B2 RuAl in Pm-3m, Ta on Ru's site by RPBE (remark: not checked against measurements) => principal value of the isotropic elastic dipole tensor, P (positive = expansive) 8.9 eV
Si-I, Na_i defect, minimum-energy geometry along the jump path by PBEsol (remark: the same calculation in r2SCAN missed its lab check) => diagonal component of the isotropic elastic dipole tensor, P_11 = P_22 = P_33 (charge state +1, E_F at VBM, positive for lattice expansion) 8.6 eV
B1 MgO, Au_Mg defect, ground-state structure at each charge state q by HSE06 (remark: the spin is unsure; the supercell may bias an open shell's anisotropy; not checked against measurements) => diagonal component of the isotropic elastic dipole tensor, P_11 = P_22 = P_33 (charge state +1, E_F at VBM, positive for lattice expansion) 7.7 eV